r²SCAN run on cubic Sc3Ni8Si4 (Fm-3m) finished: D_calc = 6.32 g cm⁻³, formation energy ΔEcp relative to the most competing phases = 51 meV/atom, cohesion energy = 5.25 eV/atom, density of states at the Fermi energy = 0.59 per eV per atom
r2SCAN+rVV10 run on monoclinic W3SbSe5 (Pm) finished: cell volume per atom = 21.1 Å3/atom
r2SCAN+rVV10 run on monoclinic Y5GaTe4 (C2/c) finished: cell volume per atom = 28.6 Å3/atom
HSE06 run on tetragonal SrSi2S5 (I-42d) finished: calculated direct band gap = 3.81 eV, bandgap calculated with spin–orbit coupling (SOC) = 3.78 eV
r2SCAN+rVV10 run on tetragonal HfTe(105) surface (I41md) finished: surface energy per unit area = 1.34 J/m^2
r²SCAN run on triclinic Ni7RhAs7Se8S (P1) finished: shear modulus of elasticity = 60 GPa, Young's modulus (Y) = 148 GPa
r²SCAN run on rhombohedral Li6Ba2MgO6 (R-3) finished: calculated direct band gap = 4.11 eV
HSE06 run on triclinic Ba4VN4 (P-1) finished: calculated direct band gap = 0.46 eV, bandgap calculated with spin–orbit coupling (SOC) = 0.37 eV